r²SCAN run on InN, substitutional Mo impurity at the In site (MoIn), charge state +3 finished: nearest-neighbor Mo–N distance = 1.88 Å, k_stretch(Mo–N) for the nearest N = 16.7 eV/Å², distance from Mo to each of its 2nd to 4th closest N neighbours = 1.89 Å, bond-stretching force constant between molybdenum and each of its 2nd to 4th closest nitrogen atoms = 15.8 eV/Å²
ωB97M-V/SMD//B3LYP-D4 run on NH3-induced splitting of Al(OH)2(H2O)-NHAl(OH)2(H2O) (AlN model cluster) at its Al–N bond under aqueous conditions, explicit solvation by 3 further H2O, 1 mol dm⁻³ etchant, mechanism in which the metal first coordinates the new ligand (remark: this method missed its lab check; the change with temperature is unreliable; the metal has fewer neighbors than in many solids, so may react far more easily than its film; the metal may hold too few waters; ωB97M-V's barriers on metals are below measured ones; forms with a further bridge, which can be much lower, were left out) finished: lg(k/s⁻¹) per bond from Eyring theory at 80 °C and c(etchant) = 1 mol/L = 3.8
r2SCAN with semicore states run on amorphous form of In2O3, O atom (bonded to 5 In at 2.16 to 2.53 Å), quenched sample no. 5, free of defects (remark: such values missed their lab check; a learned potential made the glass) finished: ¹⁷O quadrupolar coupling constant C_Q = -1.53 MHz
r²SCAN run on amorphous oxide with a metal composition of In:Ga:Zn = 4:2:3, O atom (bonded to 3 In and 1 Ga; 3.77 Å from the defect) at an O vacancy holding one H (charge -1; as H on metal; the missing O was bonded to 3 In and 1 Zn; nearest metals In at 2.0 Å, In at 2.0 Å, Zn at 2.3 Å, In at 2.7 Å and Zn at 3.2 Å) (remark: not checked against measurements; a learned potential made the glass; it may ionize in a larger cell; metals trap two of the electrons, and in HSE06 such forms are almost never as stable as charge +1; without the cell's charged background, about 0.2 eV higher per unit of positive charge; with the core hole its sign may differ) finished: O 1s binding energy shift without final-state effects, relative to the O average in the defect-free film = -0.32 eV, initial-state ΔBE(O 1s) vs. the same atom without the defect = -0.17 eV
r2SCAN+rVV10 on rescaled rev-vdW-DF2 geometries run on inward migration of C at the mixed Ru/Si-terminated (110) surface of CsCl-type RuSi, C areal density 1.4 nm⁻², from the energetically preferred site in the top 2.15 Å to that 2.15–4.3 Å below the surface (remark: not checked against measurements; not the effective barrier, as the route passes a lower minimum that would trap the atom) finished: energy of the saddle point relative to the starting site, without zero-point energy = 2.23 eV
r2SCAN with a full core hole run on amorphous GaZnO_x (Ga/Zn = 5/1), O atom (neighbours Ga at 1.82 Å (which has 4 O), Zn at 1.91 Å (4 O), Ga at 1.92 Å (5 O)), quenched, defect-free, sample ID 4, 1 eV broadening applied, energy calibrant: measured ZnO peak (remark: such values missed their lab check; a learned potential made the glass) finished: O K-edge XAS peak position (5th of 5 peaks) = 545.9 eV
HSE06 run on 4H-SiC, substitutional Au impurity at the Si site (AuSi), 4H polytype, charge +1, spin 1, on the hexagonal site of Si, about Cs symmetry, nucleus: C with 3 Si at 1.86 Å and 1 Au at 2.14 Å, with the most spin (remark: the ground state is unsure) finished: principal ¹³C hyperfine coupling constant of smallest magnitude = 3.24 MHz, ¹³C hyperfine principal value A2 (intermediate in magnitude) = 6.77 MHz, A(¹³C) principal value (largest in magnitude) = 56.8 MHz, core-polarization correction to the ¹³C Fermi-contact hyperfine coupling = -21.4 MHz
RPBE on rescaled r2SCAN geometries run on TiC (Fm-3m, cubic), V_Ti–He complex, He in V_Ti (5 Ti, 14 C nearby), displaced host C, solution energy with vacancy formation, μ_He = He gas, μ_Ti = elemental Ti (remark: not checked against measurements) finished: solution energy without ZPE correction = 7.07 eV, dissolution energy with r2SCAN zero-point correction = 7.13 eV
PW6B95-D3(BJ)//ωB97X-D3(BJ) run on reactant complex of the gas-phase abstraction Pt(CH3)2(cod) + NH2 → Pt(CH2)(CH3)(cod) + NH3, doublet; cod: 1,5-cyclooctadiene (remark: not checked against measurements) finished: ΔH(298 K) relative to separated reactants = -33.8 kJ/mol
r²SCAN run on AlSc (Pm-3m, cubic), vanadium diffusion via vacancies, occupying the Al lattice site, associated with a missing Al atom (remark: this method missed its lab check; the whole cell distorts, so it may depend on the cell's size; an upper bound) finished: diffusion activation energy at constant vacancy concentration = 2.98 eV
transition-state theory with Eckart tunneling on PW6B95-D3(BJ)//ωB97X-D3(BJ) run on Ir(hfac)(CO) + CH3OH → IrH(CH3O)(hfac)(CO) (gas phase, oxidative addition), hfac: hexafluoroacetylacetonate (remark: the same calculation in ωB97M-V missed its lab check on rates; overstated, as the saddle lies below the reactants; may be far slower at low pressure) finished: log₁₀ of the second-order rate constant (cm³ molecule⁻¹ s⁻¹) in the infinite-pressure limit at 100 °C = -9.5, log₁₀ of the second-order rate constant (cm³ molecule⁻¹ s⁻¹) in the infinite-pressure limit at 200 °C = -10.1, log₁₀ of the second-order rate constant (cm³ molecule⁻¹ s⁻¹) in the infinite-pressure limit at 300 °C = -10.8, log₁₀ of the second-order rate constant (cm³ molecule⁻¹ s⁻¹) in the infinite-pressure limit at 400 °C = -11.4
r2SCAN+rVV10 on r2SCAN geometries run on an extra In atom in amorphous LaAlO3, charge +3, mean over cells (remark: not checked against measurements; a learned potential made the glass; a lower path may be missing) finished: energy barrier to migrate 10 Å from the most stable site = 3.45 eV
r2SCAN with half a core hole run on amorphous oxide with a metal composition of In:Ga:Zn = 3:2:1, O atom (neighbours Ga at 1.82 Å (which has 4 O), In at 2.11 Å (6 O), In at 2.22 Å (6 O)), quenched, defect-free, sample ID 7, 1 eV broadening applied, energy calibrant: measured ZnO peak (remark: not checked against measurements; a learned potential made the glass) finished: cross section at the 1st of 3 maxima in the O K-edge NEXAFS spectrum = 1.02 Mb, peak absorption cross section at the oxygen K edge (2nd peak out of 3) = 0.89 Mb, maximum cross-section of the 3rd of 3 peaks in the O K-edge absorption spectrum = 0.48 Mb
HSE06 ΔSCF on r2SCAN+rVV10 geometries run on hydroxylated monoclinic HfO2(-111) surface (2.3 terminal OH/nm², 2.3 bridging OH/nm²), Co atom (bonded to 5 C and Co; one of 2 alike) of intact adsorbed dicobalt hexacarbonyl tert-butylacetylene, adsorbed at a surface density of 0.76 × 10¹⁴ per cm² (remark: not checked against measurements; less sure, as electrons probably drifted into a level that the hole pulls down; less sure for a transition metal in a compound) finished: core-level Co 2p3/2 binding-energy shift (relative to Co bonded to 5 C and Co in gaseous CCTBA) = -0.25 eV
HSE06+D3(BJ)//r2SCAN+rVV10 run on single Mn adatom on clean MgO(100), unreacted adsorbed state (remark: the same calculation in r2SCAN+rVV10 missed its lab check) finished: binding energy relative to the free atom (positive = bound) = 0.89 eV
rev-vdW-DF2//r2SCAN+rVV10 run on otherwise uncovered (110) surface of GaSb, reaction AsH2C(CH3)3(g) + Cl* → AsHC(CH3)3* + HCl(g) (exchange with a surface group; the molecule's H atom bonds to the surface group's Cl atom, and the rest of the molecule stays on the surface) at a surface Ga atom, next to an H-covered Sb atom, in-plane cell area 1.58 nm² (remark: not checked against measurements) finished: energy barrier measured from the adsorbed state = 1.06 eV, transition-state energy relative to the separated reactants = 0.09 eV, reverse reaction barrier relative to the adsorbed product state = 0.12 eV, overall activation energy, largest rise from any state to a later one, with desorption included = 1.38 eV
r2SCAN+rVV10 run on H-saturated Si(100)-2×1 (two H per dimer, one on each Si), band of the antisymmetric deformation of CH3 bonded to C (2 modes per cell) at the reacting site after the step Si-H* + Ru(EtCp)(dmpd) → Si-Ru(EtCp)* + Hdmpd (dmpd = 2,4-dimethylpentadienyl), computational cell 1.2 nm² in area (remark: the product may have lower forms) finished: intensity-weighted band center in the harmonic approximation = 1478 1/cm, harmonic wavenumber ν̃ of the deuterated analogue (D instead of H) = 1063 1/cm
r2SCAN+rVV10 run on polar orthorhombic (Pca21) HfO2 with Mg on 6.25% of the cation sites and W on 6.25% of the cation sites, stress-free, one quasi-random Hf28Mg2W2O64 cell (remark: not checked against measurements) finished: one third of the trace of the optical dielectric tensor = 4.81
RPBE on r2SCAN geometries run on Sb on Ta's site in amorphous TaC, mean over sites (remark: not checked against measurements; a learned potential made the glass; other atoms move most in some hops; sites were chosen for an easy hop of the host's atom) finished: Em into a neighbouring V_Ta = 0.84 eV, ΔEa vs Ta self-diffusion, vacancy hop (barrier difference − binding) = -1.27 eV
PBEsol ΔSCF on r2SCAN+rVV10 geometries run on beta-Si3N4 (10-10) (clean surface), surface N atom (bonded to 4 Si; 1.9 Å below the adsorbate-free surface's top heavy atom; one of 3 alike) beside intact adsorbed EtOH, adsorbed at a surface density of 0.76 × 10¹⁴ per cm² (remark: its lab check passed, but had no case like this; a bond of the surface opens) finished: N 1s binding energy (referenced to the vacuum level of the adsorbate-free surface, calibrated to one measured line) = 404.23 eV, N 1s relative binding energy (substrate line set to zero) = 0.57 eV
HSE06 ΔSCF run on SiO2 on the {0001} faces of 4H-SiC, Si atom (bonded to 3 C at 1.87 to 1.98 Å; 1.9 Å from the defect's centre; 3.1 Å into the 4H-SiC from the interface at the Si face (0001) of 4H-SiC) at a C vacancy (charge 0; 1.3 Å into the 4H-SiC from the interface at the Si face (0001) of 4H-SiC) in a stack (remark: atoms' shifts narrowly missed their lab check; one small model of the interface; atoms move off their sites; the frozen core made Si's shifts 12% too large in test molecules) finished: Si 2p core-level shift (CLS) referenced to the same atom in the defect-free cell = -0.59 eV
harmonic transition-state theory on optB88-vdW//rev-vdW-DF2 run on reaction Si2H6* → 2 SiH3* on Si-terminated CoSi2(111) precovered with 2.7 (Cp) per nm², slab area 1.49 × 10⁻¹⁴ cm² per cell (remark: the same calculation in rev-vdW-DF2 missed its lab check on clean surfaces' barriers; the barrier may be far too high, as the path may not begin at the reactant's lowest pose; the layer rearranges into a higher form than its reference, and a lower one may exist; the search may have missed a lower arrangement of the layer) finished: log10 of the forward rate constant in s⁻¹ at 200 °C = -2.8, log10 of the forward rate constant in s⁻¹ at 300 °C = -0.4, log10 of the forward rate constant in s⁻¹ at 400 °C = 1.3, log10 kb (s⁻¹ per site, unit coverages) at 300 °C = -7.2, log10 of the probability of reaction per impinging gas molecule at 300 °C, provided the layer does not block it = -11.6
r2SCAN+rVV10 run on short-circuited Cr(001)/PbZr0.5Ti0.5O3(001)/Cr(001) capacitor with a tetragonal P4mm film, 16 cation planes thick, ending in (Zr,Ti)O2 below and PbO above, ordered alloy, bcc Cr strained to fit the film, abrupt single-domain model, polarized away from the top interface (remark: not checked against measurements; carriers spilled into the film in r2SCAN+rVV10, so barriers and fields reflect a pinned band edge, not the interface) finished: normal component of the zero-field polarisation for the structure at the film's mid-thickness = 83.5 μC/cm2
HSE06 run on an O vacancy near the interface of HfO2 on Ge(001), 1.2 Å into the amorphous HfO2 from interface 1, the upper (001) face of Ge against HfO2, at a site bonded to 1 Ge + 1 Hf (remark: one site in one model; one charge is only metastable; includes a wider rearrangement of the stack; the defect moves or rebonds away from this site; not converged with the cell's size; a lower structure may be missing; this method missed its lab check; includes rebonding) finished: vertical CTL (+1 → +2) referenced to the Ge VBM = 0.31 eV, configuration-coordinate difference ΔQ between the +2 and +1 charge states = 30.8 amu^½ Å
harmonic transition-state theory on RPBE//rev-vdW-DF2 run on reaction Ni(iPr-dad)2* → Ni(CH3CH(CH3)NCHCHNC(CH3)CH3)(iPr-dad)* + H* on Ni/Si-terminated NiSi(111) precovered with 3.9 I per nm², 1.54 nm² cell, iPr-dad: 1,4-diisopropyl-1,4-diazabutadiene (remark: may be too fast, as any rise to the separated fragments isn't counted; the reactant is unbound in this method, so this means little) finished: log10 of the forward rate constant in s⁻¹ at 200 °C = -6.1, log10 of the forward rate constant in s⁻¹ at 300 °C = -3.1, log10 of the forward rate constant in s⁻¹ at 400 °C = -1.0
DD-r2SCAN run on 2H-MoS2 (P63/mmc), vacancy of S, net spin 0 μB at charge 0 and 1 μB at charge -1 (remark: may be a broken-symmetry spin state) finished: configuration-coordinate difference ΔQ between the q = 0 and q = -1 equilibrium geometries = 1.26 amu^½ Å, maximum atomic displacement between charge states 0 and -1 = 0.07 Å
HSE06 on r2SCAN geometries run on amorphous In-Zn oxide (In:Zn = 2:1), In atom (bonded to 6 O; to 5 O without the defect; 3.24 Å from the defect) at interstitial H (charge -1; as a hydroxyl; nearest metals Zn at 2.4 Å, In at 2.6 Å, In at 2.7 Å, Zn at 2.8 Å and In at 2.9 Å) (remark: such values missed their lab check, which had only other elements; a learned potential made the glass; it may ionize in a larger cell; metals trap two of the electrons, and in HSE06 such forms are almost never as stable as charge +1; includes a lasting rearrangement of the glass) finished: indium-115 quadrupolar coupling C_Q = 298 MHz
r²SCAN run on amorphous oxide with a metal composition of In:Ga:Zn = 4:1:1, 12 Zn atoms, quenched sample no. 5, free of defects (remark: not checked against measurements; a learned potential made the glass) finished: standard deviation of the initial-state Zn 1s core-level shift across atoms = 0.21 eV, most negative Zn 1s core-level binding-energy shift from the average (initial-state approximation) = -0.34 eV, maximum initial-state Zn 1s binding-energy shift relative to the mean over these atoms = 0.41 eV
ωB97M-V/C-PCM//B3LYP-D4 run on formation of CdF(OH)(H2O)2 and SeH2 from HF and Cd(OH)(SeH)(H2O)2 in aqueous solution, 1 M undissociated species in pure water, implicit solvent only (remark: checked against only a few measurements) finished: Gibbs free energy of reaction at 25 °C = 48.0 kJ/mol
r2SCAN on HSE06 geometries run on β-Ga2O3 (C2/m), Ca on Ga's site next to Cl on O's site, charge +1, spin 1/2, on the O site with 3 Ga at a mean 1.91 Å and the Ga site with 6 O at a mean 2.00 Å, about C1 symmetry, nucleus: O with 3 Ga at 1.86 to 1.96 Å, 2.71 Å from the atom with the most spin finished: quadrupolar coupling constant χ of oxygen-17 = 6.23 MHz, N↑ − N↓ in the atom's Voronoi cell = 0.068 electrons
HSE06 (relaxed in HSE06) run on Cl_i in a-In-Ga-Zn-O (In:Ga:Zn = 2:3:1), site average (remark: a learned potential made the glass; not checked against measurements; a lower hop is often missed; one hop doesn't show how mobile it is) finished: minimum Cl jump barrier, charge state -1 = 1.12 eV
harmonic transition-state theory on optB88-vdW//rev-vdW-DF2 run on WCl5* + Si* → WCl4* + SiCl* on tetragonal WSi2(112) (Si termination, precovered with 14.5 Si per nm²), slab area 1.24 × 10⁻¹⁴ cm² per cell (remark: the same calculation in rev-vdW-DF2 missed its lab check on clean surfaces' barriers; the surface itself rearranges; an adsorbed state may be short-lived; the layer rearranges into a lower form than its reference; the barrier may be too high, as the path starts above the reactants' lowest state; the search may have missed a lower arrangement of the layer; the path may rise further; only an estimate, as no saddle converged; further bonds break past the saddle) finished: log10 kb (s⁻¹ per site, unit coverages) at 300 °C = -8.8